{"compound": "amorphous SiO2 with 4.1 OH per nm²", "system": "etch step (*O)SiF3 + H2O(g) + H2O(g) → *OH + H2O(g) + SiF3(OH)(g) (H2O breaking the last Si-O back bond, with a second H2O as the proton's relay; once the site has reacted with 2 HF), at the Si that starts bonded to F at 1.56, F at 1.57, F at 1.57 and O at 1.60 Å, whose 1.60 Å bond breaks, 1.45 nm² cell", "method": "rev-vdW-DF2//r²SCAN+rVV10", "remark": "not checked against measurements; one patch of a glass that a learned potential made; one site of one small amorphous model; the surface is metastable, as it has a lower form", "energy of co-adsorption of both molecules prior to reaction (exothermic negative) [eV]": -1.16, "ΔE (separated reactants → separated products) [eV]": 0.09, "reaction energy ΔE_r (free reactants to adsorbed products, desorption excluded) [eV]": -0.78, "energy cost of releasing both volatile products from the surface into the gas phase [eV]": 0.87}